Simulation summary

Task: estimate the HSE06-D3//r2SCAN+rVV10 result for Ta(NMe2)5 adsorbed on bare monoclinic HfO2(001) (coverage 0.95 per nm², intact) (remark: not checked against measurements; partly dissociated, with a bond stretched by over 18%; the clean slab may have lower forms; at best metastable, as a reacted form is lower in r2SCAN+rVV10).
Answer: adsorption energy (negative if bound) -2.83 eV

Q: What does optB88-vdW//rev-vdW-DF2 give for Co(CO)3(NO) adsorbed on Al/Co-terminated CoAl(110) precovered with 2.2 CH3CH(CH2)CH3 per nm² (0.91 nm² cell) (remark: the same calculation in rev-vdW-DF2 missed its lab check on clean surfaces; an adsorbed state may be short-lived; it may split as it lands)?
A: The adsorption energy E_ads (negative = bound) is -2.97 eV.

Task: estimate the HSE06-D3//r2SCAN+rVV10 result for NH2 adsorbed on bare InAs(110) (coverage 0.64 per nm², intact) (remark: the same calculation in r2SCAN+rVV10 missed its lab check).
Answer: adsorption energy (negative if bound) -1.44 eV

Q: What does rev-vdW-DF2 give for CH3OH on O-precovered Rh(111) (11.9 O/nm²) (1.01 nm² cell) (remark: this method missed its lab check on clean surfaces)?
A: The adsorption energy E_ads (negative = bound) is -0.79 eV and the ΔE_ads relative to the clean surface (positive = weaker adsorption) is -0.13 eV.

Q: What does optB88-vdW//rev-vdW-DF2 give for Mo(PhEt)2 adsorbed on Mo(321) precovered with 5.4 CO per nm² (1.67 nm² cell, PhEt: ethylbenzene) (remark: the same calculation in rev-vdW-DF2 missed its lab check on clean surfaces; an adsorbate's ring lies on the surface, and has nearly left its metal)?
A: The adsorption energy E_ads (negative = bound) is -4.32 eV and the ΔE_ads relative to the clean surface (positive = weaker adsorption) is 1.21 eV.

Task: estimate the RPBE//rev-vdW-DF2 result for the AlH(CH3)2 adsorbate on the Al termination of RuAl(100) with an existing CH3 adlayer (6.5 CH3 nm⁻²) (1.07 nm² cell) (remark: the same calculation in rev-vdW-DF2 missed its lab check on clean surfaces).
Answer: adsorption energy E_ads (negative = bound) 0.30 eV and ΔE_ads relative to the clean surface (positive = weaker adsorption) 1.59 eV

Q: What does optB88-vdW//rev-vdW-DF2 give for a SiH2Cl2 adsorbate on Si-terminated NbSi2(10-12) bearing 16.3 F atoms nm⁻² (1.53 nm² cell) (remark: the same calculation in rev-vdW-DF2 missed its lab check on clean surfaces; the surface itself rearranges; the layer rearranges into a lower form than its reference; it may split as it lands; may include a further rebuilding of the surface)?
A: The adsorption energy E_ads (negative = bound) is -0.52 eV.

Q: What does optB88-vdW//rev-vdW-DF2 give for SiCl3OC(CH3)(CHC(CH3)(O)) adsorbed on Sc/Si-terminated ScSi(010) (axes c < a < b) (remark: the same calculation in rev-vdW-DF2 missed its lab check; a lower, chelated state may have been missed)?
A: The adsorption energy E_ads (negative = bound) is -3.62 eV and the ΔE_form against gas-phase CH4, H2O, SiH4, HCl and H2 is -1.34 eV.

Task: estimate the HSE06-D3//r2SCAN+rVV10 result for SiF4 adsorbed on bare bixbyite In2O3(111) (coverage 0.56 per nm², intact) (remark: not checked against measurements; at best metastable, as a reacted form is lower in r2SCAN+rVV10).
Answer: adsorption energy (negative if bound) -1.54 eV

Q: What does optB88-vdW//rev-vdW-DF2 give for TiCl4 on I-covered, Si-terminated TiSi2(111) (C54 phase, I coverage 5.9 nm⁻²) (1.36 nm² cell) (remark: the same calculation in rev-vdW-DF2 missed its lab check on clean surfaces; the layer has a lower arrangement that the search missed)?
A: The adsorption energy E_ads (negative = bound) is -0.61 eV.

Task: estimate the r2SCAN+rVV10 result for MeOH adsorbed on hydroxylated α-Al2O3(0001), with 5.1 terminal OH and 5.1 bridging OH per nm² (coverage 0.73 per nm², intact) (remark: not checked against measurements; a bond of the surface opens).
Answer: adsorption energy (negative if bound) -1.14 eV

Task: estimate the rev-vdW-DF2 result for ZrCp(NMe2)3 adsorbed on bare θ-TaN(0001), ending in Ta (coverage 1.12 per nm², intact) (remark: the same calculation in r2SCAN+rVV10 missed its lab check; partly dissociated, with a bond stretched by over 18%; the surface is metastable, as it has a lower form; at best metastable, as a reacted form is lower in r2SCAN+rVV10).
Answer: adsorption energy (negative if bound) -4.71 eV